First-principles data

Q: What does r²SCAN give for trigonal Ga5AlN3As3 (space group P3m1, No. 156) ((0001) plane strained biaxially by +2.4%)?
A: The strain normal to the (0001) plane is -1.094 %.

Task: estimate the r²SCAN result for rhombohedral Pb6CdSTe6 (space group R3m, No. 160) ((0001) plane strained biaxially by +1%).
Answer: strain normal to the (0001) plane -1.046 %

Q: What does r2SCAN+D3(BJ) give for HfTi4S10 (space group P-3m1) (-3% biaxial strain in the (0001) plane)?
A: The strain normal to the (0001) plane is 1.262 %.

Task: estimate the HSE result for rhombohedral Cs2Rb2HgSb2 (cesium rubidium mercury antimonide) (space group R-3m, No. 166) ((0001) plane strained biaxially by +1%).
Answer: strain normal to the (0001) plane -0.446 %

Task: estimate the r²SCAN result for MoGe2 (space group P6222) (-0.75% biaxial strain in the (0001) plane).
Answer: strain normal to the (0001) plane 0.480 %

Q: What does r²SCAN give for trigonal CoNi3Sn2 intermetallic (space group P-3m1, No. 164) ((0001) plane strained biaxially by -3.6%)?
A: The strain normal to the (0001) plane is 2.499 %.

Q: What does r²SCAN give for rhombohedral W2Ru5 intermetallic (space group R-3m, No. 166) ((0001) plane strained biaxially by +1.2%)?
A: The strain normal to the (0001) plane is -0.754 %.

Q: What does r²SCAN give for trigonal W3VMn8 intermetallic (space group P3m1, No. 156) ((0001) plane strained biaxially by +1.2%)?
A: The strain normal to the (0001) plane is -1.029 %.

Task: estimate the HSE result for HfV3O6 (space group R-3) (-0.8% biaxial strain in the (0001) plane).
Answer: strain normal to the (0001) plane 0.599 %

Q: What does r²SCAN give for ZrCu2Sn (space group P63/mmc) (-3.6% biaxial strain in the (0001) plane)?
A: The strain normal to the (0001) plane is 3.517 %.

Task: estimate the r²SCAN result for trigonal Pt3Ir2Co5 intermetallic (space group P3m1, No. 156) ((0001) plane strained biaxially by +0.75%).
Answer: strain normal to the (0001) plane -0.669 %

Task: estimate the HSE result for rhombohedral PbCdSTe (space group R3m, No. 160) ((0001) plane strained biaxially by -3%).
Answer: strain normal to the (0001) plane 2.977 %

Task: estimate the HSE06+D3 result for trigonal Ga3Se2S (space group P3m1, No. 156) ((0001) plane strained biaxially by +1.5%).
Answer: strain normal to the (0001) plane -0.993 %

Q: What does r²SCAN give for CdHg2S2Se (space group R3m) (-1.5% biaxial strain in the (0001) plane)?
A: The strain normal to the (0001) plane is 1.385 %.

Task: estimate the r²SCAN result for Ta4AuC2As (space group P-6m2) (-1.6% biaxial strain in the (0001) plane).
Answer: strain normal to the (0001) plane 1.568 %

Task: estimate the r2SCAN+D3(BJ) result for trigonal TaW2S4Se2 (space group P3m1, No. 156) ((0001) plane strained biaxially by +1.5%).
Answer: strain normal to the (0001) plane -0.436 %